Relaxed structures from a DFT study of a free-standing 0.43 nm diameter [111] nanowire of TaC (Fm-3m); 10 atoms per repeat

They can include metastable forms, forms that only their symmetry keeps from distorting, and reference structures, such as a clean host or a free molecule. Many lattices were held, and may come from another functional.

A wire (5 C and 5 Ta atoms), relaxed in PBEsol:
10
Lattice="7.7371 0 0 0 14.9 0 0 -7.45 12.9038" pbc="T F F"
C 0.49 4.183 4.946
Ta 5.366 3.938 5.048
Ta 2.47 4.317 5.289
C 3.868 2.762 5.896
C 5.653 4.83 6.738
Ta 0 4.417 6.852
Ta 2.371 2.615 7.338
C 2.084 4.525 7.267
Ta 5.267 3.013 7.546
C 7.247 2.649 7.601

A wire (5 C and 5 Ta atoms), relaxed in r2SCAN:
10
Lattice="7.7371 0 0 0 14.9 0 0 -7.45 12.9038" pbc="T F F"
C 0.466 4.197 4.943
Ta 5.378 3.925 5.044
Ta 2.453 4.318 5.29
C 3.868 2.752 5.89
C 5.649 4.833 6.73
Ta 0 4.433 6.86
Ta 2.358 2.606 7.329
C 2.088 4.52 7.273
Ta 5.285 3.014 7.546
C 7.272 2.654 7.613
